Calculated properties

Mo4SSe7 (P3m1, #156) ((0001)-plane biaxial strain: +1%) was studied in PBE+D3(BJ), where its cell length a equals 3.291 Å, its unit-cell edge length c equals 25.16 Å, its ρ_calc equals 6.816 g/cm3, its mean nearest-neighbour distance equals 2.512 Å, its shortest Se–neighbor distance in the first coordination shell equals 2.528 Å and its maximum first-shell bond length around selenium equals 2.537 Å.
CoCuAl2 intermetallic (P4/mmm, #123) (P = 10 GPa) was studied in PBEsol, where its cell length a equals 2.797 Å, its unit-cell edge length c equals 5.828 Å, its ρ_calc equals 6.427 g/cm3, its mean nearest-neighbour distance equals 2.434 Å, its shortest Al–neighbor distance in the first coordination shell equals 2.411 Å and its maximum first-shell bond length around aluminum equals 2.797 Å.
Within PBEsol, Mo3TlTe3 (P63/m) is found to have a cell length a of 9.392 Å, a unit-cell edge length c of 4.560 Å, a ρ_calc of 8.342 g/cm3, a mean nearest-neighbour distance of 2.831 Å, a shortest Mo–neighbor distance in the first coordination shell of 2.639 Å and a maximum first-shell bond length around molybdenum of 2.846 Å. As measured, it has a = 9.44, c = 4.59 Å.
neodymium copper oxide (Nd2CuO4) (I4/mmm, #139) (+0.75% uniaxial strain parallel to [001]) was studied in LDA, where its cell length a equals 3.851 Å, its unit-cell edge length c equals 11.69 Å, its ρ_calc equals 7.973 g/cm3, its mean nearest-neighbour distance equals 2.129 Å, its shortest Cu–neighbor distance in the first coordination shell equals 1.925 Å and its maximum first-shell bond length around copper equals 1.925 Å. When unstrained Nd2CuO4 (Nd2CuO4 type, I4/mmm) is measured, a = 3.939 Å. When unstrained Nd2CuO4 (tetragonal, I4/mmm) is measured, the density is 7.3 g/cm³.